First-principles data

- amorphous Si11Sb9S80: HSE (remark: a learned potential made the glass; the network and its density may be an artifact of the potential) calculated electronic band gap ignoring tail states 3.223 eV
- Si11Sb8Se81 glass: r²SCAN+D3 (remark: a learned potential made the glass; the network and its density may be an artifact of the potential) calculated electronic band gap ignoring tail states 1.707 eV
- Sb18Si10Se72 glass: HSE (remark: a learned potential made the glass; the network and its density may be an artifact of the potential) calculated electronic band gap ignoring tail states 2.273 eV
- Sb23As17Se60 glass: HSE (remark: a learned potential made the glass; the network and its density may be an artifact of the potential) calculated electronic band gap ignoring tail states 2.004 eV
- Sb25Ge10Se51.4S13.7 glass: HSE (remark: a learned potential made the glass) calculated electronic band gap ignoring tail states 2.251 eV
- Sb20As13Se67 glass: HSE (remark: a learned potential made the glass; the network and its density may be an artifact of the potential) calculated electronic band gap ignoring tail states 2.074 eV
- Sb23As12Se65 glass: r²SCAN+D3 (remark: a learned potential made the glass; the network and its density may be an artifact of the potential) calculated electronic band gap ignoring tail states 1.605 eV
- Sb16Ge8Si5Se71 glass: r²SCAN+D3 (remark: a learned potential made the glass) calculated electronic band gap ignoring tail states 1.760 eV